Calculated properties

Q: What does PBE0-D3(BJ)/SMD//B3LYP-D4 give for Si-Si bond breaking in Si(OH)2-Si by OH⁻/N(CH3)4⁺ in water, edge site, ten-atom Si cage with H termination, (100)-face cluster model (reactants plus 3 explicit H2O, preformed etchant complex conc. 1 M, associative mechanism) (remark: this method missed its lab check; the change with temperature is unreliable)?
A: The log10 k (Eyring, per bond, k in s⁻¹, 80 °C, 1 M preassociated etchant) is 3.6.

Task: estimate the LC-ωPBE-D3(BJ)/SMD//B3LYP-D4 result for the aqueous cleavage of the Si-O bond of Si(OH)2F-OH by two HF (reactants plus 3 explicit H2O, preformed etchant complex conc. 1 M, associative mechanism) (remark: this method missed its lab check; the change with temperature is unreliable).
Answer: log10 k (Eyring, per bond, k in s⁻¹, 80 °C, 1 M preassociated etchant) 4.5

Task: estimate the r²SCAN-D4/SMD//B3LYP-D4 result for H2PO4⁻-mediated Si–N bond breaking in the Si(NHSiH3)(OH)2-NHSiH3 cluster model of silicon nitride in water (associative pathway, 3 additional explicit waters, etchant concentration 1 mol/L) (remark: this method missed its lab check; the change with temperature is unreliable; ωB97M-V's Si-N barriers are far below those from measured etch rates).
Answer: log10 of the per-bond transition state theory rate in s⁻¹ at 80 °C in 1 M etchant 3.6 and log10 of the per-bond transition state theory rate in s⁻¹ at 160 °C in 1 M etchant 3.3

Task: estimate the PBE0-D3(BJ)/SMD//B3LYP-D4 result for the aqueous cleavage of the Sc-N bond of ScCl2(H2O)-NHSc(OH)2(H2O) (a cluster model of ScN) by acid hydrolysis with H3O⁺ (3 further explicit waters, etchant at 1 mol/L, hydrolysis) (remark: this method missed its lab check; the change with temperature is unreliable; the metal has fewer neighbors than in many solids, so may react far more easily than its film; the metal may hold too few waters; ωB97M-V's barriers on metals are below measured ones; forms with a further bridge, which can be much lower, were left out).
Answer: log10 of the per-bond transition state theory rate in s⁻¹ at 80 °C in 1 M etchant 3.9 and log10 of the per-bond transition state theory rate in s⁻¹ at 160 °C in 1 M etchant 5.4

Q: What does PBE0-D3(BJ)/SMD//B3LYP-D4 give for HF2⁻-induced Si–Si cleavage of Si(SiH3)(OH)2-SiH3 in water (cluster model for Si) (no explicit water beyond the model, etchant concentration 1 mol·L⁻¹, associative mechanism) (remark: this method missed its lab check; the change with temperature is unreliable; with so few waters the barrier may be far off)?
A: The log10 of the per-bond transition state theory rate in s⁻¹ at 80 °C in 1 M etchant is 6.1.

Task: estimate the LC-ωPBE-D3(BJ)/SMD//B3LYP-D4 result for the aqueous cleavage of the Si-O bond of SiF3-OSi(OH)3 (a cluster model of SiO2) by acid hydrolysis with H3O⁺ (1 further explicit water, etchant at 1 mol/L, associative path) (remark: this method missed its lab check; the change with temperature is unreliable; a lower path may exist; with so few waters the barrier may be far off).
Answer: log10 of the per-bond transition state theory rate in s⁻¹ at 80 °C in 1 M etchant -3.9 and log10 of the per-bond transition state theory rate in s⁻¹ at 160 °C in 1 M etchant -2.4

Q: What does PBE0-D3(BJ)/SMD//B3LYP-D4 give for the oxidation of the Ge–Si bond in GeH(SiH3)(OH)-SiH3 (a cluster model of SiGe) by aqueous H2O2 in the presence of F⁻ (microsolvated by 3 additional waters, 1 M etchant with its components preassociated, oxidation via a stepwise route) (remark: this method missed its lab check; the change with temperature is unreliable; ωB97M-V's barriers for Ge and SiGe are far above those from measured etch rates)?
A: The log10 k (Eyring, per bond, k in s⁻¹, 80 °C, 1 M preassociated etchant) is -0.8.

Task: estimate the PBE0-D3(BJ)/SMD//B3LYP-D4 result for Si–O bond scission of Si(CH3)2–O by aqueous OH⁻ in cyclic Si(CH3)2O(SiH2O) (cluster model for a low-dielectric-constant organosilicate) (direct mechanism with no adduct intermediate, 3 additional explicit waters, etchant concentration 1 mol/L) (remark: this method missed its lab check; the change with temperature is unreliable).
Answer: log10 of the per-bond transition state theory rate in s⁻¹ at 80 °C in 1 M etchant 5.5

Task: estimate the r²SCAN-D4/SMD//B3LYP-D4 result for the aqueous oxidation of the Si-Si bond of SiF3-SiH2PH2 (a cluster model of phosphorus-doped silicon) by peracetic acid (3 further explicit waters, etchant at 1 mol/L, multistep oxidation) (remark: this method missed its lab check; the change with temperature is unreliable).
Answer: log10 of the per-bond transition state theory rate in s⁻¹ at 80 °C in 1 M etchant 7.6

Task: estimate the ωB97M-V/C-PCM//B3LYP-D4 result for OH⁻-mediated Si–N bond breaking in the SiF3-N(SiH3)2 cluster model of silicon nitride in water (associative pathway, 2 additional explicit waters, etchant concentration 1 mol/L) (remark: this method missed its lab check; the change with temperature is unreliable; ωB97M-V's Si-N barriers are far below those from measured etch rates).
Answer: log10 of the per-bond transition state theory rate in s⁻¹ at 80 °C in 1 M etchant 0.8

Task: estimate the LC-ωPBE-D3(BJ)/SMD//B3LYP-D4 result for the aqueous Si-O bond cleavage by H3PO4 in the silylated oxide or low-k film cluster model Si(CH2Cl)(CH3)2-OSiH3 (direct mechanism with no adduct intermediate, 3 additional explicit waters, etchant concentration 1 mol/L) (remark: this method missed its lab check; the change with temperature is unreliable).
Answer: log10 of the per-bond transition state theory rate in s⁻¹ at 80 °C in 1 M etchant -4.1 and log10 of the per-bond transition state theory rate in s⁻¹ at 160 °C in 1 M etchant -2.9

Q: What does r²SCAN-D4/SMD//B3LYP-D4 give for the aqueous cleavage of the P-O bond of PO(OH)2-OPO(OH)2 (a cluster model of phosphosilicate glass) by F⁻ (associative pathway, 3 additional explicit waters, etchant concentration 1 mol/L) (remark: this method missed its lab check; the change with temperature is unreliable)?
A: The log10 of the per-bond transition state theory rate in s⁻¹ at 80 °C in 1 M etchant is -0.8.

Task: estimate the r²SCAN-D4/SMD//B3LYP-D4 result for the reaction in water in which H2O2, acting with HCl, oxidizes the Ge–Si bond of Ge(OH)3-SiH3 (a molecular model of SiGe) (microsolvated by 3 additional waters, 1 M etchant with its components preassociated, oxidation via a stepwise route) (remark: this method missed its lab check; the change with temperature is unreliable; ωB97M-V's barriers for Ge and SiGe are far above those from measured etch rates).
Answer: log10 k (Eyring, per bond, k in s⁻¹, 80 °C, 1 M preassociated etchant) 4.1

Task: estimate the PBE0-D3(BJ)/SMD//B3LYP-D4 result for Ge–O bond cleavage in Ge(OH)F2-OSiH3 (a cluster model of SiGe oxide) by aqueous OH⁻ (associative pathway, 3 additional explicit waters, etchant concentration 1 mol/L) (remark: this method missed its lab check; the change with temperature is unreliable).
Answer: log10 of the per-bond transition state theory rate in s⁻¹ at 80 °C in 1 M etchant 4.6

Task: estimate the ωB97M-V/C-PCM//B3LYP-D4 result for the reaction in water in which H2O2, acting with HF, oxidizes the Ge–Si bond of GeH(OH)2-SiH3 (a molecular model of SiGe) (microsolvated by 3 additional waters, 1 M etchant with its components preassociated, oxidation via a stepwise route) (remark: this method missed its lab check; the change with temperature is unreliable; B3LYP-D4 and ωB97M-V disagree, so the saddle may be misplaced; ωB97M-V's barriers for Ge and SiGe are far above those from measured etch rates).
Answer: log10 k (Eyring, per bond, k in s⁻¹, 80 °C, 1 M preassociated etchant) 2.1

Q: What does ωB97M-V/C-PCM//B3LYP-D4 give for nucleophilic cleavage of the Si–O bond of Si(OH)3–OHf(OH)3, a molecular model of hafnium silicate, by the F⁻ ion in water (associative pathway, 3 additional explicit waters, etchant concentration 1 mol/L) (remark: this method missed its lab check; the change with temperature is unreliable; the metal has fewer neighbors than in many solids, so may react far more easily than its film; the metal may hold too few waters; forms with a further bridge, which can be much lower, were left out)?
A: The log10 of the per-bond transition state theory rate in s⁻¹ at 80 °C in 1 M etchant is 3.1.